r2SCAN molecular dynamics predicts that the recoil ejection of HfF5 from the surface of rearranged form of amorphous HfO2 with F, then modified (added HF: 1.7 per nm²) (kick along the outward normal to the group HfF5 as a whole with ligands that it shared with its neighbours, which has 1 Hf-O and 4 F-Hf bonds to the surface and whose Hf lies 1.84 Å below the highest atom, 1.19 nm² cell at 0 K, one trajectory after a recoil of 10.25 eV, the departing fragment being the kicked atoms with any ligands that hung on them, less any that have broken away) (remark: may be off, as the trajectory didn't conserve energy well; a learned potential made the glass) has a largest surface-ward force on the departing fragment of 6.11 eV/Å and a rise of the departing fragment at the greatest force of 0.60 Å.